[r²SCAN+rVV10] K2Mg3Br8 (space group C2/m): electron density of states mass = 0.35 m_e, effective density of conduction states at 300 K = 5.2e+18 per cm³, distance to the next conduction band = 1.41 eV, hole mass = 4.7 m_e, hole density of states mass = 11 m_e, effective density of valence states at 300 K = 9.7e+20 per cm³